DFT results

formula & space group & case & functional & remark & average distance from the dopant site to its 16 nearest neighbors [Å] \\
\hline
Al$_3$Ag$_4$MgCa$_2$ & P-4m2 & Ti dopant on a Ca site (TiCa), x_Ti = 25% & GGA-PBEsol & doubtful: the result may have an error that comes from the set-up or the analysis & 3.254 \\